Calculated properties

Task: estimate the r²SCAN result for C substituting for Si at the Σ9 (221)[1-10] symmetric tilt grain boundary in fluorite CoSi2 (one impurity atom per 1.27 nm²) (remark: not checked against measurements).
Answer: solute segregation energy to the energetically preferred site from a substitutional site in bulk CoSi2 (negative if bound) -1.24 eV

Task: estimate the HSE06-D3(BJ)//r²SCAN+rVV10 with a CCSD(T) cluster correction result for the etch step (*O)3GeF + HF(g) + H2O(g) → (*O)2GeF2 + *OH + H2O(g) (HF breaking the Ge-O back bond, with H2O as the proton's relay; Ge in place of the reacting Si atom) on single-silanol-terminated (101) surface of α-cristobalite SiO2 with a hydroxyl density of 4.9 nm⁻² (supercell cross-section 1.63 nm²) (remark: not checked against measurements).
Answer: coadsorption energy E_coads of both reactant molecules (negative = bound) -1.20 eV and ΔE_rxn from isolated reactants to adsorbed products (before desorption) -0.34 eV